Calculated properties

compound & space group & theory & remark & relative energy vs. the P4mm ordering with 17% heteroatomic pairs [meV atom⁻¹] \\
\hline
Ti$_2$Nb$_2$WRu$_3$ & I4mm, #107 & HSE12s & doubtful: it includes the strain energy of another functional's geometry & -24.91 \\